First-principles data

Si(111), with one OH on each top Si atom, reaction O-H* + MoO2Cl2 → O-MoO2Cl* + HCl (first ligand exchange), 1.15 nm² surface cell / r²SCAN+rVV10 / zero-point correction to the activation barrier (from the adsorbed state): -0.16 eV / zero-point correction to the transition-state energy (relative to the separated reactants): -0.11 eV / zero-point correction to the adsorption energy before reaction: 0.04 eV / zero-point correction to the reaction energy (from the separated reactants to the separated products): -0.11 eV
α-cristobalite SiO2(101) surface with a single-silanol density of 4.9 nm⁻², reaction O-Hf(NEt2)3* + H2O → O-Hf(NEt2)2(OH)* + HNEt2 (co-reactant's ligand exchange; following O-H* + Hf(NEt2)4 → O-Hf(NEt2)3* + HNEt2; the grafted Hf is bonded to one O and one OH of the surface), 1.63 nm² surface cell / r²SCAN+rVV10 / zero-point correction to the activation barrier (from the adsorbed state): 0.01 eV / zero-point correction to the transition-state energy (relative to the separated reactants): 0.10 eV / zero-point correction to the adsorption energy before reaction: 0.09 eV / zero-point correction to the reaction energy (from the separated reactants to the separated products): 0.12 eV